formula & space group & case & functional & remark & result \\
\hline
cubic wolfram (W) & Im-3m & random substitution of tungsten by silver, concentration of 3.0 per 100 host sites & r2SCAN on PBEsol geometries & - & Fermi-level DOS per atom 0.44 states/(eV atom) \\
gaseous La(OH)(OEt)2 & - & name: diethoxo(hydroxo)lanthanum & binary-encounter-Bethe (BEB) theory on Hartree-Fock orbitals with an ωB97M-V threshold & not checked against measurements & Maxwellian EII rate coefficient at kT_e = 2 eV 6.1e-16 m³/s; Maxwellian EII rate coefficient at kT_e = 3 eV 4.5e-15 m³/s; Maxwellian EII rate coefficient at kT_e = 5 eV 2.8e-14 m³/s; Maxwellian EII rate coefficient at kT_e = 10 eV 1.4e-13 m³/s \\
O diffusion along the coincidence interface of Ir(111) with N-terminated TiN(111) & - & matched at 16:13 surface cells, rotated by 13.9°, TiN strained by 0.8% and 0.8% & r2SCAN & this method missed its lab check; an idealized interface; metastable, as the host can rebuild around the defect; some host atoms leave their sites in the lowest form & relative stability of the O interstitial (energy above the lowest-energy O state there) 0.00 eV \\
pristine wurtzite ZnO(10-10) & - & Cl atom (bonded to 2 Zn of the surface) of reacted HCl (split into Cl (on Zn) and H (on O)), 0.75 nm⁻² coverage & PBEsol ΔSCF on r2SCAN+rVV10 geometries & its lab check passed, but had no case like this; other products may be lower & binding energy Eb of the chlorine 2p3/2 level with respect to the vacuum level of the surface without adsorbates (calibrated to one measured line) 203.79 eV \\